Simulation summary

- β′-MoO3 (space group P21/c): r2SCAN+U+rVV10 density 4.69 g/cm³, energy above competing phases -46 meV/atom [expt.: MoO3 (Pnma): density 4.696 g/cm³ (299 K)]
- V2Mo13 (space group P-1), (221) surface: r²SCAN work function 4.5 eV
- Er2GeO5 (space group C2/c): HSE06 volume 15 Å³ per atom
- Ti3P-type SiTa3 (001): GGA-PBEsol work function 4.4 eV
- Ag2S2SnTe (121) (space group Imm2): r2SCAN+rVV10 (remark: may be polar) surface energy 0.5 J/m²
- HMg2NaO9Si3 (space group P-1): r²SCAN bulk modulus 112 GPa
- HgNa2SnTe4 (010) (space group I-4): r2SCAN+rVV10 (remark: may be polar) surface energy 0.3 J/m²
- Ag3CuGe4La12S28 (10-10) (space group P3): r²SCAN surface energy 0.7 J/m²
- KNaO3Ti (space group Cmcm): HSE06 calculated least direct gap 5.48 eV, density 3.01 g/cm³, energy above competing phases -12 meV/atom
- CdMgSeTe (space group R3m): HSE06 calculated band gap 1.8 eV
- Ba11O23W4 (space group P1): r2SCAN+U ΔSCF, scaled to measurement estimated energy of Ce³⁺'s lowest 4f-5d absorption 2.61 eV
- L12 Al3Ti (space group Pm-3m), F in an interstitial position: r²SCAN binding energy of one added F atom 1.63 eV, volume that one added F atom takes up 13.5 Å³, change of the cell's net moment with one F atom added 0.00 μB
- Al3Sb3Zr10 (space group P-62m): r2SCAN+rVV10 elongation of the equilibrium shape 1, flatness of the equilibrium shape 1.09, share of the equilibrium shape on its main form of face 33 %, mean surface energy of the equilibrium shape 1.87 J/m², formation energy of a 5 nm particle -0.348 eV per atom, sphericity of the equilibrium shape 0.97
- TeSe2 (space group C2): evGW0 calculated band gap 1.2 eV
- BaLaTe4 (space group Pmma), (001) surface: r²SCAN surface energy 0.3 J/m²
- CrB-type BNb (001): r²SCAN work function 3.4 eV [expt.: BNb (Cmcm): work function 3.58 eV (extrapolated to 0 K from linear high-temperature dependence)]
- Ba24HfSn7O40 (space group I-4m2): HSE06 energy of formation -2.4 eV per atom
- C3Nb2Ti (space group P-3m1), rich: C: r²SCAN surface energy of the lowest termination of the easiest face at the C-rich limit 1.63 J/m², work function of the lowest termination of the easiest face at the C-rich limit 3.65 eV
- Zr63Zn (space group Im-3m): r²SCAN (remark: the magnetic order is undecided) largest atomic moment 0.31 μB, magnetisation 0.01 T, size of the spin polarisation at Fermi level 4 %
- Cd2InSc3 (space group P-3m1): r2SCAN+rVV10 bulk modulus 76 GPa
- I12La7Te (space group R-3): r2SCAN+rVV10 volume 41 Å³ per atom
- Nb36O96PdSr5 (space group Pm): r²SCAN (remark: the magnetic order is undecided) net moment 0.0 μB per atom
- NdTe2Tl (space group R-3m): r2SCAN+rVV10 density 6.95 g/cm³, energy above competing phases -31 meV/atom [expt.: density 6.9 g/cm³ (α-NaFeO2 type, X-ray density)]
- O12Si5Tl4 (space group C2/c): G0W0@r2SCAN, before the exciton calculated band gap by G0W0, before the exciton 5.41 eV
- Li2Pd13 (space group P-1): r²SCAN density 10.56 g/cm³, energy above competing phases 44 meV/atom, cohesive energy 3.89 eV/atom, states at Fermi level 1.05 per eV per atom
- CaVO2 (space group R-3m): r2SCANh largest atomic moment 2.20 μB, magnetisation 0.00 T, lead of parallel spins over the best other order -138 meV per magnetic atom
- Ba8Ca7F56Mo8Sr (space group P1): r2SCAN+U volume 15 Å³ per atom
- Mg4Te3Se (space group I-42m), (103) surface: r2SCAN+rVV10 surface energy 0.6 J/m²
- BaCuSe3Y (space group Cmcm): HSE06 calculated least direct gap 2.09 eV, calculated band gap with spin-orbit coupling 1.71 eV
- NiO6Si2Zn (space group C2/c): HSE06 calculated band gap 5.2 eV
- BiPd2Sn (012) (space group Pmmn): r2SCAN+rVV10 surface energy 1.0 J/m²
- LuNaO6Ti2 (space group Pmn21): HSE06 calculated band gap 4.1 eV